Calculated properties

Calculations on an O atom (bonded to 2 In and 1 Ga; 2.81 Å from the defect) at interstitial H (charge -1; as H on metal; nearest metals In at 1.8 Å, Zn at 2.7 Å, Zn at 2.7 Å, Ga at 2.9 Å and Ga at 3.3 Å) in amorphous InGaZnO$_{4}$ with a low mass density of 5.24 g cm⁻³ with DFT-r2SCAN (remark: such values missed their lab check; a learned potential made the glass; usually not the lowest form at this charge) yield a nuclear quadrupole coupling constant C_Q of ¹⁷O of 5.55 MHz and a η (EFG) of 0.88.
With DFT-r2SCAN, we obtain for an O atom (bonded to 4 In; 2.71 Å from the defect) at interstitial H (charge -1; as a hydroxyl; nearest metals In at 2.6 Å, In at 2.6 Å, In at 2.6 Å, In at 2.8 Å and In at 3.1 Å) in a-InGaO (In:Ga = 3:1) (remark: such values missed their lab check; a learned potential made the glass; it may ionize in a larger cell; metals trap two of the electrons, and in HSE06 such forms are almost never as stable as charge +1; includes a lasting rearrangement of the glass; the sign means little, as η is near 1) a nuclear quadrupole coupling constant C_Q of ¹⁷O of 2.70 MHz and a η (EFG) of 0.95.
Calculations on an O atom (bonded to 1 In and 2 Zn; to 2 In and 2 Zn without the defect; 2.00 Å from the defect) at interstitial H (charge -1; as a hydroxyl; nearest metals In at 2.5 Å, Zn at 2.7 Å, In at 2.8 Å, In at 2.8 Å and In at 3.1 Å) in amorphous mixed oxide of indium, gallium and zinc in the atomic proportions 2:1:3 with LAK on r2SCAN geometries (remark: such values missed their lab check; a learned potential made the glass; it may ionize in a larger cell; metals trap two of the electrons, and in HSE06 such forms are almost never as stable as charge +1; includes a lasting rearrangement of the glass) yield a nuclear quadrupole coupling constant C_Q of ¹⁷O of 4.10 MHz.
Calculations on an O atom (bonded to 1 In, 1 Ga and 2 Zn; 3.74 Å from the defect) at an O vacancy (charge 0; the missing O was bonded to 1 In and 2 Zn; nearest metals In at 1.8 Å, Zn at 1.8 Å, Zn at 2.2 Å, Zn at 2.8 Å and In at 3.4 Å) in amorphous mixed oxide of indium, gallium and zinc in the atomic proportions 1:1:2 with HSE06 on r2SCAN geometries (remark: such values missed their lab check; a learned potential made the glass) yield a nuclear quadrupole coupling constant C_Q of ¹⁷O of -3.42 MHz.
With DFT-r2SCAN, we obtain for an O atom (bonded to 1 In and 2 Ga; 3.13 Å from the defect) at an O vacancy holding one H (charge +1; as H on metal; the missing O was bonded to 2 In and 1 Ga; nearest metals Ga at 1.7 Å, In at 2.1 Å, In at 2.8 Å, Ga at 3.1 Å and Ga at 3.2 Å) in a-InGaO (In:Ga = 1:1) (remark: such values missed their lab check; a learned potential made the glass) a nuclear quadrupole coupling constant C_Q of ¹⁷O of 4.41 MHz and a η (EFG) of 0.31.
With LAK on r2SCAN geometries, we obtain for an O atom (bonded to 2 In and 1 Zn; 3.42 Å from the defect) at an O vacancy (charge 0; the missing O was bonded to 3 In and 1 Zn; nearest metals In at 2.0 Å, In at 2.4 Å, Zn at 2.6 Å, In at 2.8 Å and Zn at 3.4 Å) in amorphous In-Zn oxide (In:Zn = 1:1) (remark: such values missed their lab check; a learned potential made the glass) a nuclear quadrupole coupling constant C_Q of ¹⁷O of 4.87 MHz.
With LAK on r2SCAN geometries, we obtain for an O atom (bonded to 2 In and 2 Ga; 2.32 Å from the defect) at an O vacancy (charge 0; the missing O was bonded to 2 In and 1 Ga; nearest metals Ga at 1.6 Å, In at 1.9 Å, In at 2.4 Å, Ga at 3.0 Å and Ga at 3.4 Å) in a-InGaO (In:Ga = 1:2) (remark: such values missed their lab check; a learned potential made the glass) a nuclear quadrupole coupling constant C_Q of ¹⁷O of 3.26 MHz.
With DFT-r2SCAN, we obtain for an O atom (bonded to 1 In and 2 Ga; 2.50 Å from the defect) at an O vacancy holding two H (charge 0; as two H on metals; the missing O was bonded to 3 In and 1 Ga; nearest metals Ga at 1.8 Å, In at 2.3 Å, In at 2.7 Å, In at 2.7 Å and In at 3.4 Å) in amorphous mixed oxide of indium, gallium and zinc in the atomic proportions 3:1:1 (remark: such values missed their lab check; a learned potential made the glass) a nuclear quadrupole coupling constant C_Q of ¹⁷O of 5.42 MHz and a η (EFG) of 0.28.
With HSE06 on r2SCAN geometries, we obtain for an O atom (bonded to 3 In; 3.93 Å from the defect) at interstitial H (charge -1; as H on metal; nearest metals In at 1.9 Å, In at 2.0 Å, In at 2.9 Å, In at 3.0 Å and In at 3.2 Å) in In$_{2}$O$_{3}$ (amorphous) (remark: such values missed their lab check; a learned potential made the glass; usually not the lowest form at this charge) a nuclear quadrupole coupling constant C_Q of ¹⁷O of 5.56 MHz.
Calculations on an O atom (bonded to 1 Ga and 2 Zn; 3.49 Å from the defect) at interstitial H (charge +1; as a hydroxyl; nearest metals Zn at 2.3 Å, Zn at 2.4 Å, Zn at 2.5 Å, Zn at 2.8 Å and Zn at 3.2 Å) in a-GaZnO (Ga:Zn = 1:1) with HSE06 on r2SCAN geometries (remark: such values missed their lab check; a learned potential made the glass) yield a nuclear quadrupole coupling constant C_Q of ¹⁷O of -4.55 MHz.
With DFT-r2SCAN, we obtain for an O atom (bonded to 2 In and 1 Ga at 1.88 to 2.23 Å) in amorphous In-Ga-Zn oxide (In:Ga:Zn = 2:2:1) (defect-free, quenched sample 1) (remark: such values missed their lab check; a learned potential made the glass; the sign means little, as η is near 1) a nuclear quadrupole coupling constant C_Q of ¹⁷O of -4.28 MHz and a η (EFG) of 0.95.
With DFT-r2SCAN, we obtain for an O atom (bonded to 3 Ga; 2.94 Å from the defect) at an O vacancy holding one H (charge +1; as H on metal; the missing O was bonded to 3 Ga; nearest metals Ga at 1.7 Å, Ga at 1.9 Å, Ga at 2.1 Å, Ga at 3.3 Å and Ga at 3.4 Å) in Ga$_{2}$O$_{3}$ (amorphous) (remark: such values missed their lab check; a learned potential made the glass) a nuclear quadrupole coupling constant C_Q of ¹⁷O of 4.82 MHz and a η (EFG) of 0.42.